| compound | space group | system | functional | result |
|---|---|---|---|---|
| Ca2LiCdGa6 | P-4m2 | 1 + 1 superlattice | r²SCAN | volume per atom 20.1 Å3/atom |
| CoMnN2 | P-4m2, no. 115 | superlattice period 1 + 1 | PBEsol+DMFT | largest long-lived d-shell local moment in the paramagnetic state 0.658 μB; maximum equal-time d-shell moment 2.051 μB; quasiparticle mass enhancement 1.718 |
| CoPt2 | I4/mmm, no. 139 | - | GGA-PBEsol | mean density of states in a window of roughly ±0.4 eV centred on EF 1.081 states/eV per atom; DOS spin polarization near EF -37.22 %; maximum site-projected spin moment 1.949 μB; orbital part of the moment on the most strongly magnetic element 0.048 μB |
| Ta4CoNi | Cmme | 1 + 1 superlattice | LAK | mean density of states in a window of roughly ±0.4 eV centred on EF 0.857 states/eV per atom |